{"formula": "oxygen vacancy (V_O) in amorphous InGaZnO4 quenched at 3 K/ps", "case": "structure 6, 168 atoms per cell", "xc": "HSE06 (relaxed in HSE06) + transition-state theory with r2SCAN prefactors", "remark": "a learned potential made the glass; not checked against measurements", "log₁₀(D / cm² s⁻¹) at 100 °C for E_F = E_CBM, including trapping at q = 0": -20.7, "log₁₀(D / cm² s⁻¹) at 200 °C for E_F = E_CBM, including trapping at q = 0": -16.6, "log₁₀(D / cm² s⁻¹) at 300 °C for E_F = E_CBM, including trapping at q = 0": -14.0, "log₁₀(D / cm² s⁻¹) at 400 °C for E_F = E_CBM, including trapping at q = 0": -12.2}
{"formula": "O vacancy in amorphous In–Ga–O with a cation ratio In:Ga of 1:2", "case": "structure 1, 180 atoms per cell", "xc": "DD-PBE0 + transition-state theory with r2SCAN prefactors", "remark": "a learned potential made the glass; not checked against measurements; a lower path may be missing", "log10 of the defect diffusion coefficient in cm²/s for charge state +2 at 100 °C": -18.9, "log10 of the defect diffusion coefficient in cm²/s for charge state +2 at 200 °C": -14.8, "log10 of the defect diffusion coefficient in cm²/s for charge state +2 at 300 °C": -12.2, "log10 of the defect diffusion coefficient in cm²/s for charge state +2 at 400 °C": -10.4}
{"formula": "interstitial H in amorphous Ga-Zn oxide (Ga:Zn = 5:1)", "case": "174-atom sample no. 7", "xc": "HSE06 + transition-state theory with r2SCAN prefactors", "remark": "a learned potential made the glass; the activation energy is too high, to judge by measurements", "log10 of the defect diffusion coefficient in cm²/s for charge state +1 at 100 °C": -16.9, "log10 of the defect diffusion coefficient in cm²/s for charge state +1 at 200 °C": -13.6, "log10 of the defect diffusion coefficient in cm²/s for charge state +1 at 300 °C": -11.5, "log10 of the defect diffusion coefficient in cm²/s for charge state +1 at 400 °C": -10.0}
{"formula": "an O vacancy in amorphous Ga-Zn oxide (Ga:Zn = 2:1)", "case": "168-atom sample no. 4", "xc": "DD-PBE0 + transition-state theory with r2SCAN prefactors", "remark": "a learned potential made the glass; not checked against measurements", "log₁₀(D / cm² s⁻¹) at 100 °C for E_F = E_CBM, including trapping at q = 0": -45.1, "log₁₀(D / cm² s⁻¹) at 200 °C for E_F = E_CBM, including trapping at q = 0": -35.7, "log₁₀(D / cm² s⁻¹) at 300 °C for E_F = E_CBM, including trapping at q = 0": -29.6, "log₁₀(D / cm² s⁻¹) at 400 °C for E_F = E_CBM, including trapping at q = 0": -25.2}
{"formula": "interstitial H in amorphous In-Ga-Zn oxide (In:Ga:Zn = 1:3:2)", "case": "168-atom sample no. 6", "xc": "r2SCAN + transition-state theory", "remark": "a learned potential made the glass; the activation energy is too high, to judge by measurements", "log₁₀(D / cm² s⁻¹) at 100 °C for E_F = E_CBM, including trapping at q = -1": -16.2, "log₁₀(D / cm² s⁻¹) at 200 °C for E_F = E_CBM, including trapping at q = -1": -12.9, "log₁₀(D / cm² s⁻¹) at 300 °C for E_F = E_CBM, including trapping at q = -1": -10.7, "log₁₀(D / cm² s⁻¹) at 400 °C for E_F = E_CBM, including trapping at q = -1": -9.2}
{"formula": "O vacancy in amorphous Ga–Zn–O with a cation ratio Ga:Zn of 1:1", "case": "structure 5, 162 atoms per cell", "xc": "DD-PBE0 + transition-state theory with r2SCAN prefactors", "remark": "a learned potential made the glass; not checked against measurements; the highest saddle's energy is only estimated; a lower path may be missing", "log₁₀(D / cm² s⁻¹) at 100 °C for E_F = E_CBM, including trapping at q = 0": -41.1, "log₁₀(D / cm² s⁻¹) at 200 °C for E_F = E_CBM, including trapping at q = 0": -32.4, "log₁₀(D / cm² s⁻¹) at 300 °C for E_F = E_CBM, including trapping at q = 0": -26.8, "log₁₀(D / cm² s⁻¹) at 400 °C for E_F = E_CBM, including trapping at q = 0": -23.0}
{"formula": "oxygen vacancy in 4:2:3 amorphous In-Ga-Zn oxide (In:Ga:Zn cation ratio)", "case": "averaged over samples", "xc": "HISS + transition-state theory with r2SCAN prefactors", "remark": "a learned potential made the glass; not checked against measurements", "log10 of the defect diffusion coefficient in cm²/s for charge state +2 at 100 °C": -22.0, "log10 of the defect diffusion coefficient in cm²/s for charge state +2 at 200 °C": -17.5, "log10 of the defect diffusion coefficient in cm²/s for charge state +2 at 300 °C": -14.6, "log10 of the defect diffusion coefficient in cm²/s for charge state +2 at 400 °C": -12.6}
{"formula": "an O vacancy in amorphous In-Ga-Zn oxide (In:Ga:Zn = 1:1:2)", "case": "162-atom sample no. 1", "xc": "HSE06 (relaxed in HSE06) + transition-state theory with r2SCAN prefactors", "remark": "a learned potential made the glass; not checked against measurements; corrected for the glass's own relaxation", "log₁₀(D / cm² s⁻¹) at 100 °C for E_F = E_CBM, including trapping at q = 0": -19.9, "log₁₀(D / cm² s⁻¹) at 200 °C for E_F = E_CBM, including trapping at q = 0": -15.6, "log₁₀(D / cm² s⁻¹) at 300 °C for E_F = E_CBM, including trapping at q = 0": -13.1, "log₁₀(D / cm² s⁻¹) at 400 °C for E_F = E_CBM, including trapping at q = 0": -11.5}
{"formula": "H interstitial in an amorphous In-Ga mixed oxide (In:Ga = 3:1 by moles of metal)", "case": "structure 2, 180 atoms per cell", "xc": "HSE06 + transition-state theory with r2SCAN prefactors", "remark": "a learned potential made the glass; the activation energy is too high, to judge by measurements", "log10 of the defect diffusion coefficient in cm²/s for charge state +1 at 100 °C": -18.0, "log10 of the defect diffusion coefficient in cm²/s for charge state +1 at 200 °C": -14.6, "log10 of the defect diffusion coefficient in cm²/s for charge state +1 at 300 °C": -12.4, "log10 of the defect diffusion coefficient in cm²/s for charge state +1 at 400 °C": -10.8}
{"formula": "O vacancy in amorphous In–Ga–O with a cation ratio In:Ga of 1:5", "case": "structure 7, 180 atoms per cell", "xc": "DD-PBE0 + transition-state theory with r2SCAN prefactors", "remark": "a learned potential made the glass; not checked against measurements", "log10 of the defect diffusion coefficient in cm²/s for charge state +2 at 100 °C": -18.9, "log10 of the defect diffusion coefficient in cm²/s for charge state +2 at 200 °C": -15.5, "log10 of the defect diffusion coefficient in cm²/s for charge state +2 at 300 °C": -13.3, "log10 of the defect diffusion coefficient in cm²/s for charge state +2 at 400 °C": -11.8}
{"formula": "H interstitial in an amorphous Ga-Zn mixed oxide (Ga:Zn = 1:2 by moles of metal)", "case": "structure 7, 156 atoms per cell", "xc": "DD-PBE0 + transition-state theory with r2SCAN prefactors", "remark": "a learned potential made the glass; the activation energy is too high, to judge by measurements", "log10 of the defect diffusion coefficient in cm²/s for charge state +1 at 100 °C": -20.9, "log10 of the defect diffusion coefficient in cm²/s for charge state +1 at 200 °C": -16.7, "log10 of the defect diffusion coefficient in cm²/s for charge state +1 at 300 °C": -14.0, "log10 of the defect diffusion coefficient in cm²/s for charge state +1 at 400 °C": -12.1}
{"formula": "interstitial H in a non-crystalline In-Ga-Zn mixed oxide (In:Ga:Zn = 1:4:1 by moles of metal)", "case": "structure 2, 174 atoms per cell", "xc": "HISS + transition-state theory with r2SCAN prefactors", "remark": "a learned potential made the glass; the activation energy is too high, to judge by measurements", "log₁₀(D / cm² s⁻¹) at 100 °C for E_F = E_CBM, including trapping at q = -1": -25.9, "log₁₀(D / cm² s⁻¹) at 200 °C for E_F = E_CBM, including trapping at q = -1": -20.7, "log₁₀(D / cm² s⁻¹) at 300 °C for E_F = E_CBM, including trapping at q = -1": -17.2, "log₁₀(D / cm² s⁻¹) at 400 °C for E_F = E_CBM, including trapping at q = -1": -14.8}
{"formula": "oxygen vacancy in 2:3:1 amorphous In-Ga-Zn oxide (In:Ga:Zn cation ratio)", "case": "structure 7, 174 atoms per cell", "xc": "HISS + transition-state theory with r2SCAN prefactors", "remark": "a learned potential made the glass; not checked against measurements; a lower path may be missing", "log₁₀(D / cm² s⁻¹) at 100 °C for E_F = E_CBM, including trapping at q = 0": -23.9, "log₁₀(D / cm² s⁻¹) at 200 °C for E_F = E_CBM, including trapping at q = 0": -19.2, "log₁₀(D / cm² s⁻¹) at 300 °C for E_F = E_CBM, including trapping at q = 0": -16.2, "log₁₀(D / cm² s⁻¹) at 400 °C for E_F = E_CBM, including trapping at q = 0": -14.0}